ordered Zr0.5Ti0.5O2(0 0 1) surface (space group C2/m), 6.5 Å thin film / AM05 / ionization energy 8.10 eV
ordered Hf0.5Zr0.5NCl, 2D sheet / DFT-PBEsol (remark: doubtful) / ionization energy 6.66 eV
RhCuAl4 (space group I422) / DFT-PBE / density of states within about 0.4 eV of the Fermi level 0.424 states/eV per atom
NbV3O8 (space group Cmmm) / DFT-r2SCAN / density of states within about 0.4 eV of the Fermi level 0.398 states/eV per atom / spin polarisation near the Fermi level 99.95 % / largest spin moment on one atom 1.109 μB
Al2MnCu(1 1 0) surface (space group P4/mmm), 6.0 Å thin film / DFT-PBEsol / magnetic moment 0.71 μB per atom
SrInCdSb2 (space group P3m1), Sn atom occupying a Sb lattice site (Sn_Sb) (next to 1 Cd and 3 In), Sn doping level: 25% / LAK / density of states within about 0.4 eV of the Fermi level 0.210 states/eV per atom
RuNiAl2 (space group Fm-3m), neutral antisite Ru on the Ni sublattice (Ru_Ni), 32-atom supercell, referenced to the pure elements / SevenNet-l3i5 (machine-learned potential) / formation energy -0.10 eV
HP3-SiS2(1 1 0) surface, 13.3 Å thin film / DFT-r2SCAN / surface energy 0.67 J/m²
full-Heusler VCo2Sn(1 1 0) surface, 4.3 Å thin film / DFT-PBEsol / work function 4.62 eV
ordered Ge1.5Si1.5N4 (space group P-6), In atom occupying a Ge lattice site (In_Ge), on 1 of 6 sublattice sites / DFT-PBE (remark: doubtful: the moment doesn't fit the electron count, so bands are partly filled on this k-mesh) / net spin moment of the cell 0.726 μB / largest spin moment on one atom 0.315 μB
InGa2SbBi2 (space group P3m1), neutral antisite Bi on the In sublattice (Bi_In), 24 atoms/cell / DFT (LDA) / density of states within about 0.4 eV of the Fermi level 0.172 states/eV per atom
TaVNbWO8 (space group Imm2) / PET-OMat-S (machine-learned potential) / bulk modulus 185 GPa
ordered Ga0.5Al0.5P0.5Sb0.5, (11-20)-oriented film, ca. 8 Å thick, in the ordered crystal's own setting, outermost Sb sites occupied by Bi / DFT-PBE / electron affinity 3.69 eV
SiAsPO7 (space group P21) / DFT-PBE / calculated band gap 3.24 eV
Cs3HBr2 (space group P-6m2), (11-20) surface, 7.3 Å film / DFT-PBE / surface energy 0.14 J/m²
In2GaAlO6 (space group R3), neutral Ga vacancy, 40-atom cell / DFT-PBE / net spin moment of the cell 2.999 μB / largest spin moment on one atom 0.410 μB
ordered Ta0.5Nb0.5Ru(1 1 0) surface (space group P4/mmm), 8.7 Å thin film / DFT-r2SCAN / calculated band gap 0.00 eV
Ti3Nb2N5 (space group C2/m) / DFT-PBEsol / density of states within about 0.4 eV of the Fermi level 0.422 states/eV per atom
antiperovskite Ca3PbO, Mn atom occupying a Pb lattice site (Mn_Pb), on 1 of 8 sublattice sites / DFT-PBEsol (remark: doubtful) / substitution energy 4.13 eV
B2SbAs (space group P-4m2), neutral B monovacancy (V_B), 32 atoms/cell / DFT-PBEsol / mean outward shift of the defect site's first shell of neighbours -0.070 Å / largest shift of a host atom 0.211 Å
L12 Zr3Al(1 1 1) surface, 5.1 Å thin film / DFT-r2SCAN / work function 4.05 eV
LaAlO3 (space group I4/mcm), Sn substituting for Al, 1 in 8 / DFT-r2SCAN (remark: doubtful: it includes the strain energy of another functional's geometry) / substitution energy 7.46 eV
Mn2BiAs(11-20) surface (space group P-6m2), 7.6 Å thin film / DFT-PBEsol / work function 4.40 eV
ordered Sc0.75In0.25N (space group P2/c) / DFT-r2SCAN / volume 11.8 Å³ per atom
ordered In0.5Al0.5P0.5As0.5(11-20) surface (space group R3m), 8.2 Å thin film / LAK / ionization energy 5.62 eV
zinc-blende InP (space group F-43m), (110) surface, 12.5 Å film / DFT-r2SCAN / electron affinity 3.93 eV; vs experiment: electron affinity = 4.38 eV (single crystal, (110) face, photoelectric threshold minus gap)
IrNi3(11-20) surface (space group R-3m), 6.5 Å thin film / DFT-PBE / mean distance to the nearest neighbour 2.425 Å / distance between the film's outermost nuclei 5.136 Å / shortest distance between two atoms 2.367 Å
Bi2Sb2S3Te3, neutral Te vacancy (site 2 of 3) in a sheet, 20-atom cell / optB88-vdW (remark: doubtful) / net spin moment of the cell 0.198 μB / largest spin moment on one atom 0.060 μB
In2GaPAs2(1 0 0) surface (space group Imm2), 6.3 Å thin film / PW91 / ionization energy 5.05 eV
Ti2TaHfSi4 (space group Pmmm) / vdW-DF / volume 16.5 Å³ per atom
GeCrTe3 (space group R-3), 2D sheet, 1-layer-thick film / r2SCAN+D3(BJ) / formation energy -0.23 eV per atom
chalcopyrite ZnSnAs2(1 1 0) surface (space group I-42d), 8.3 Å thin film / rSCAN / ionization energy 5.14 eV